Within PET-OMAD-S (machine-learned potential), ordered Hf1.25Zr0.75N (No. 8) is found to have a vt (polycrystal) of 2.753 km/s and a ΘD (elastic) of 367.0 K.
Within HSE06, indium incorporated on the zinc sublattice (In_Zn) in AgZnGa (No. 107) (sublattice concentration 1/9) (remark: doubtful) is found to have a ΔE_sub of 0.39 eV.